DFT results

According to RPBE//rev-vdW-DF2, Ru(cyclo[C(CHCH3)CHCHCHCHCH]) adsorbed on Ru(10-11) (remark: the same calculation in rev-vdW-DF2 missed its lab check) has a formation energy, ΔE_form, using solid Ru, CH4 gas and H2 gas as references of 8.75 eV.
According to optB88-vdW//rev-vdW-DF2, MoF2/Mo(321) (remark: the same calculation in rev-vdW-DF2 missed its lab check; some starts fell apart, so it may be short-lived) has a formation energy, ΔE_form, using solid Mo, HF gas and H2 gas as references of -2.64 eV.